Computed values

formula; symmetry; system; theory; remark; result
MoO2(acac)2 adsorbed on Mo(110) precovered with 24.0 B per nm²; -; 1.75 nm² cell, acac: acetylacetonate; rev-vdW-DF2; "this method missed its lab check on clean surfaces; a ligand has nearly left the adsorbed molecule; an adsorbed state may be short-lived; the search may have missed a lower arrangement of the layer; it binds differently on the clean surface"; weakening of adsorption relative to the clean surface (positive if weaker) 3.03 eV
amorphous InGaZnO4 (cooled at 270 K/ps); -; "O atom (bonded to 1 In, 1 Ga and 2 Zn; 2.51 Å from the defect) at an O vacancy holding two H (charge +2; as one H on metal and a hydroxyl; the missing O was bonded to 2 In and 2 Ga; nearest metals Ga at 1.8 Å, In at 2.0 Å, Ga at 2.4 Å, In at 2.6 Å and In at 3.7 Å)"; r2SCAN meta-GGA; "not checked against measurements; a learned potential made the glass; without the cell's charged background, about 0.2 eV higher per unit of positive charge; with the core hole its sign may differ"; "ΔEB(O 1s, initial state) with respect to the pristine-film O average 0.55 eV; ΔEB(O 1s, initial state) with respect to the same site in the defect-free cell 0.77 eV"
gas-phase reaction [FeCl3]2 → 2 FeCl3; -; -; ωB97M(2)//PBE0-D3(BJ); a ground state's spin is unsure; ΔH_298K of dissociation 160.5 kJ/mol
a-In–Ga–Zn–O with cation ratio In:Ga:Zn = 1:2:1; -; "metal with a share of the trapped electrons at an O vacancy holding one H (charge -1; with two electrons trapped on metals)"; LAK ΔSCF on r2SCAN geometries; "not checked against measurements; a learned potential made the glass; without the cell's charged background, about 0.2 eV higher per unit of positive charge; some sites may ionize in a larger cell; some sites aren't minima in HSE06; some sites include a lasting rearrangement of the glass; most sites are probably less stable than at charge +1"; "average Ga 2p chemical shift at 8 gallium sites from the mean gallium binding energy in the defect-free film -0.70 eV; minimum Ga 2p core-level binding-energy shift over 8 Ga sites (relative to the Ga mean in the defect-free film) -1.17 eV; Ga 2p core-level binding energy shift relative to the Ga average in the defect-free film (maximum over 8 sites where the atom is Ga) -0.40 eV; average In 3d chemical shift at 11 indium sites from the mean indium binding energy in the defect-free film -0.52 eV; minimum In 3d core-level binding-energy shift over 11 In sites (relative to the In mean in the defect-free film) -0.89 eV; In 3d core-level binding energy shift relative to the In average in the defect-free film (maximum over 11 sites where the atom is In) -0.28 eV"
gas-phase reaction ZrCl3I → ZrCl3 + I; -; -; ωB97M-V//PBE0-D3(BJ); not checked against measurements; "bond dissociation enthalpy at 298 K 310.6 kJ/mol; free energy change ΔG for the reaction at 298 K, 1 bar 271 kJ/mol; free energy change ΔG for the reaction at 500 K, 1 bar 244 kJ/mol; free energy change ΔG for the reaction at 700 K, 1 bar 217 kJ/mol"
surface-bound CH₂NH on (210)-oriented HfSi (silicon termination, axial lengths b < c < a); -; -; rev-vdW-DF2; -; "ZPE change on adsorption 0.07 eV; Bader net charge Q_ads -1.24 e; work function shift on adsorption at 1 adsorbate per 1.07 nm² -0.31 eV; highest adsorbate normal-mode frequency (harmonic approximation) 3308 cm^-1"
a-In–Ga–Zn–O with cation ratio In:Ga:Zn = 2:1:1; -; "Ga atom (with a share of the trapped electrons; neighbours O at 1.87, 1.90 and 1.98 Å; nearest metal In at 2.75 Å; 1.54 Å from the defect) at an O vacancy (charge 0; the missing O was bonded to 1 In, 1 Ga and 1 Zn; nearest metals Ga at 1.5 Å, In at 1.7 Å, Zn at 2.0 Å, Ga at 3.1 Å and Zn at 3.5 Å)"; LAK on r2SCAN geometries; "such values missed their lab check; a learned potential made the glass"; "gallium-71 quadrupolar coupling C_Q 20.0 MHz; ηQ 0.62"
α-quartz silicon(IV) oxide; -; Ge–As complex (Ge_{Si}–As_{Si}), charge 0, spin 1/2, about C1 symmetry, nucleus: O with 1 Si at 1.63 Å and 1 As at 1.81 Å, 1.81 Å from the atom with the most spin; HSE06 hybrid DFT; this charge is never the stable one; "isotropic hyperfine interaction with the oxygen-17 nucleus -103 MHz; A_dip(¹⁷O) (A∥ = A_iso + 2A_dip) -42.9 MHz; CQ(¹⁷O) -6.13 MHz; quadrupolar asymmetry parameter ηQ 0.69; Voronoi spin population of the atom 0.242 electrons; local s-channel spin population (PAW-sphere projection) 0.013 electrons"
gas-phase reaction ZnF2 + H2S → ZnF(SH) + HF; -; -; r2SCAN-D4//PBE0-D3(BJ); "not checked against measurements; the reactants first form a complex; the barrier from the reactants' complex may be much higher"; single-step enthalpy barrier at 298 K from separated reactants -28.1 kJ/mol
R3c LiNbO₃ with a 180° domain wall on (101̄0); -; the X wall; r2SCAN+rVV10; not checked against measurements; "polarisation change across the domain wall 165.4 μC/cm2; lattice expansion perpendicular to the wall plane 0 pm; largest Bloch-like polar displacement in the wall 0.000 Å"
HfO₂:Co (Pca2₁, 3.12% cation-site substitution, 1.56% of O sites vacant for charge balance); -; zero stress, single Hf₃₁CoO₆₃ SQS, single domain, axis 1 ∥ long axis, axis 3 ∥ P (fluorite reference); r2SCAN+rVV10; not checked against measurements; "piezoelectric coefficient d33 -1.8 pm/V; piezoelectric coefficient d31 -2.4 pm/V; piezoelectric coefficient d32 -2.2 pm/V; piezoelectric coefficient d15 -2.5 pm/V; piezoelectric coefficient d24 6.6 pm/V; d33,f with in-plane substrate clamping, along c -3.21 pm/V"
SiC; P63mc; N on Si's site at the triple Shockley stacking fault (5,3) on (0001), 4H polytype, Zhdanov numbers counted towards the Si face, charge +1; r2SCAN (VASP); "not checked against measurements; uncertain by about 0.01 eV from the potential step across the fault"; "energy change on moving the guest from a bulk cubic site on its lower-energy side of the polar fault to the site nearest the fault plane (negative if bound) 0.184 eV; energy change on moving the guest from a bulk cubic site on its lower-energy side of the polar fault to the lowest-energy site near the fault (negative if bound) 0.108 eV"